* BaCrTeO6 (C2), (10-1) surface: r2SCAN meta-GGA ionization potential 5.05 eV
* TiSbO4 (P-1): r2SCAN meta-GGA volume 11.7 Å³ per atom
* BeSnP2 (I-42d): r²SCAN+rVV10 bulk modulus 81 GPa
* Sr6Bi3O (Cmc2_1, orthorhombic), (1 1 0) surface: r²SCAN+rVV10 work function 2.74 eV
* Ca4MnFe3O10 (P2_1/c, monoclinic): r²SCAN+U shear modulus 58 GPa, Young's modulus 151 GPa
* CuIn3Se5 (P1, triclinic): r2SCAN meta-GGA bulk modulus 34 GPa
* L21 ScAu2In: r2SCAN meta-GGA bulk modulus 117 GPa
* Zr5Te4 (I4/m): DFT (PBEsol) resistivity at 300 K of a square wire 8 nm wide 97.4 μΩ cm